Calculations on Al$_3$In$_3$As$_4$P$_2$ (Cm, no. 8) with DFT-r2SCAN yield a min. In–1NN distance of 2.539 Å and a longest In bond length in the first coordination shell of 2.677 Å.